According to RPBE//rev-vdW-DF2, the dissociation of adsorbed BHCl₂ into adsorbed BHCl and Cl on Rh(100) (remark: further bonds break past the saddle) has an activation barrier from the adsorbed reactant of 0.00 eV and an energy of the transition state relative to the gas-phase reactant of -0.92 eV.

At the optB88-vdW//rev-vdW-DF2 level, the surface reaction cyclo[C(CH₂CH₃)(SiI₂)CHCHCHCH]* → (EtCp)* + SiI₂* over Ni/Si-terminated NiSi(010), axis setting b < a < c (remark: the same calculation in rev-vdW-DF2 missed its lab check; a lower path, on which other bonds change too, may exist; only an estimate, as no saddle converged) shows an activation barrier from the adsorbed reactant of 1.15 eV.

At the rev-vdW-DF2 level, deligation of acetylacetonate, Al(acac)(CH₃)₂* → Al(CH₃)₂* + acac*, on Al-terminated Ni₂Al₃(101̄1) (acac: acetylacetonate) (remark: this method missed its lab check; DFT didn't follow the whole path) shows an activation barrier from the adsorbed reactant of 1.16 eV and an energy of the transition state relative to the gas-phase reactant of -1.56 eV.

According to optB88-vdW//rev-vdW-DF2, AlCl₃* → AlCl₂* + Cl*, Al/Cu-terminated θ-CuAl₂(101) (remark: the same calculation in rev-vdW-DF2 missed its lab check) has an activation barrier from the adsorbed reactant of 0.06 eV and an energy of the transition state relative to the gas-phase reactant of -1.55 eV.

At the r2SCAN+rVV10//rev-vdW-DF2 level, the reaction (CH3)2NNH2* → N(CH3)2* + NH2* on Ir(111) precovered with 1.9 hfac per nm² (1.61 nm² cell, hfac: hexafluoroacetylacetonate) (remark: the same calculation in rev-vdW-DF2 missed its lab check on clean surfaces' barriers) shows an activation barrier from the adsorbed reactant of 0.48 eV.

At the r2SCAN+rVV10//rev-vdW-DF2 level, the reaction AlH(Cp)* → AlH* + (Cp)* on Al/Ru-terminated RuAl(110) (remark: the same calculation in rev-vdW-DF2 missed its lab check; an adsorbate's ring lies on the surface, and has nearly left its metal; the slab's lower magnetic state isn't used) shows an activation barrier from the adsorbed reactant of 0.52 eV.

According to RPBE//rev-vdW-DF2, the reaction Ru(CH2CHCHCH2)(CO)3* → Ru(CO)3* + CH2CHCHCH2* on Ru(0001) (remark: a ligand is bound by another atom than usual) has an activation barrier from the adsorbed reactant of 0.30 eV.